Si(110) with a full monolayer of H in on-top sites, band of the rock of CH3 bonded to Si (mixed with the antisymmetric Si-C stretch of CH3 bonded to Si; the 3rd highest in wavenumber of 3 such; 2 modes per cell) at the reacting site after the step Si-H* + SiMe3(NMe2) → Si-SiMe3* + HNMe2, cell area 1.3 nm²
functional: r2SCAN+rVV10
remark: the product may have lower forms
share of the named motion in the band: 73 %